Crystal	Symmetry	System	Theory	Remark	Bulk modulus K [GPa]
FePt5	C2/m, no. 12	-	EAM (force field)	-	275
inverse Heusler Ti2FeGa	F-43m	-	PET-OMat-S (machine-learned potential)	-	136
Zr2CoNiBi2	P-4m2, no. 115	-	MACE-MPA-0 (machine-learned potential)	-	132
Ba3Sr3Zn2CdIn3	Imm2, no. 44	-	PET-OMAD-S (machine-learned potential)	-	26
Ta7Nb	C2/m	-	PET-OMat-S (machine-learned potential)	-	185
Mg3MnO4	Pmmm, no. 47	-	MACE-MPA-0 (machine-learned potential)	-	138
In4Al3P6Sb	R3m, no. 160	-	PBEsol	-	69
Al3MoRu2	P4/mmm, no. 123	-	SevenNet-0 (machine-learned potential)	-	173
BaLa2O4	Fd-3m, no. 227	-	MACE-MPA-0 (machine-learned potential)	-	86
CaAg2GeS3Se	P21, no. 4	-	PET-OMat-S (machine-learned potential)	-	33
NbPt2Co	P4/mmm, no. 123	-	SevenNet-0 (machine-learned potential)	-	252
FeGe2SeTe2	Immm, no. 71	-	PET-OMat-S (machine-learned potential)	not the ground state	51
TiFeNiZn	F-43m, no. 216	at the lattice parameters of TiFeNiAl	PET-OMat-S (machine-learned potential)	-	157
Co4Cu3	I4/mmm	-	r²SCAN	-	181
Mn5In	Cmmm, no. 65	-	PBEsol	-	187
Lu2BiO2	I4/mmm	-	PBEsol	-	79